Calculated properties

Compound, Space group, Case, Functional, Remark, Result, experimental value
Al2Te3, Cc, -, PBEsol, -, volumetric mass density 4.641 g/cc; nearest-neighbor distance averaged over all atoms 2.597 angstrom; a-axis lattice constant 12.60 angstrom; length of lattice vector b 7.244 angstrom; c-axis lattice parameter 7.949 angstrom; angle between the a and c axes of the conventional cell 120.5 deg, Al2Te3 (hexagonal): density = 4.5 g/cm³ (298 K)
TiO2-II, Pbcn, -, PBEsol, -, calculated lowest direct band-gap energy E_dir 2.676 eV, "TiO2 (anatase, I41/amd): smallest direct gap = 3.5 eV"
Cu2NF, P-4m2, -, PBE, -, a-axis lattice constant 2.941 angstrom; c-axis lattice parameter 5.603 angstrom; volumetric mass density 5.486 g/cc; nearest-neighbor distance averaged over all atoms 1.961 angstrom, -
Zr3MoN4, Cmmm, 12 GPa, PBE+rVV10L, -, calculated bandgap 0.00 eV, -
Pb2HfTiO6, P4mm, -, PW91, -, calculated lowest direct band-gap energy E_dir 2.786 eV, -
Ga2B2N3P, Cm, -, PBE, -, mean atomic volume 10.4 Å3/atom, -
LaMgBiSb, P4/nmm, -, PBE, -, C33 69.54 GPa; C44 26.71 GPa, -
NiSbTe4, P2/m, +0.8% (010) biaxial strain, PBE+D3(BJ), -, mean atomic volume 26.2 Å3/atom, -
tetragonal PbTiO3, -, -1.6% (001) biaxial strain, revTPSS, doubtful: it relaxed to a cell whose proportions differ from the given one's by over 8%, strain energy per atom 5.823 meV/atom; ⟨σ_∥⟩ (tension positive) -4.351 GPa, -
ordered Sn0.0625Ge0.0625Si0.875, P-42m, "uniaxial [001] strain of +4.5%, laterally clamped", r²SCAN, -, calculated lowest direct band-gap energy E_dir 0.439 eV, -
Pb2ScBiO6, P4/mmm, 1.5 GPa, r²SCAN, -, calculated lowest direct band-gap energy E_dir 0.241 eV, -
B2 TiNi, -, -, SevenNet-l3i5 (machine-learned potential), without LO-TO splitting, maximum zone-center phonon frequency (no LO-TO splitting) 190 cm-1, -
HfZrVN3, P3m1, under +4.5% shear between [11-20] and [0001], r²SCAN, doubtful, DOS within ~0.2 eV of E_F 0.495 states/eV per atom; strain energy per atom 13.07 meV/atom; shearing stress 8.606 GPa, -
In6AlP5As2, R3m, +3% (0001) biaxial strain, rVV10, -, strain energy per atom 17.06 meV/atom; ⟨σ_∥⟩ (tension positive) 3.247 GPa, -
Ba2SnZrO6, P4/mmm, -, r²SCAN, -, electron effective mass 0.33 m0, -
KLaNbRuO6, F-43m, -1.5% uniaxial strain parallel to [111], PBEsol, doubtful, net magnetization 0.06 μB/atom, -
CsRbAgInCl6, F-43m, -, PBEsol, -, mean atomic volume 27.6 Å3/atom, -
CSi2O6, C222, -, rSCAN, doubtful, hole eff. mass (directional harmonic avg.) 2.413 m0, -
AlTaO4, P-4m2, -, HSE06, -, calculated lowest direct band-gap energy E_dir 4.461 eV, -
θ-TaN, P-6m2, -3% (0001) biaxial strain, PBEsol, -, a-axis lattice constant 2.835 angstrom; c-axis lattice parameter 2.906 angstrom; volumetric mass density 16.00 g/cc; nearest-neighbor distance averaged over all atoms 2.189 angstrom; min. N–1NN distance 2.189 angstrom; distance from nitrogen to the furthest atom in its first coordination sphere 2.189 angstrom, "unstrained TaN (WC type, P-6m2): a = 2.936, c = 2.886 Å; unstrained TaN (hexagonal): density = 14.36 g/cm³ (X-ray density)"
K5LiSe3, P-62m, -, MS2, -, calculated bandgap 1.77 eV, -
L21 Rh2CuSn, -, -, r²SCAN, -, calculated bandgap 0.00 eV, -
Ge3C, P3m1, -, PBEsol, -, C13 54.48 GPa; C33 229.3 GPa; C44 50.51 GPa; VRH Poisson's ratio 0.281; Vickers hardness (empirical model) 7.317 GPa; polycrystalline P-wave velocity 5.318 km/s, -
SrZnVO4, I4mm, -, r²SCAN, -, DOS within ~0.2 eV of E_F 0.489 states/eV per atom; spin polarization near the Fermi level 95.85 %; max. atomic spin moment m_s 0.722 μ_B, -